First-principles data

| crystal | case | theory | remark | leading-edge position of the O K-edge XAS at σ_abs = 0.25 Mb [eV] | E_centroid (O K-edge XAS, 528–548 eV) [eV] | O K-edge NEXAFS peak position (1st of 2) [eV] | O K-edge XAS peak position (peak 2 of 2) [eV] |
|---|---|---|---|---|---|---|---|
| amorphous InGaZnO4 | O atom (neighbours Ga at 1.85 Å (which has 4 O), Zn at 2.05 Å (5 O), In at 2.16 Å (5 O), Zn at 2.23 Å (4 O)), undefected host, quenched structure no. 4, broadening width 1 eV, energies corrected to reproduce the experimental peak in ZnO | LAK with a full core hole on r2SCAN geometries | such values missed their lab check; a learned potential made the glass | 532.35 | 538.27 | 534.7 | 542.4 |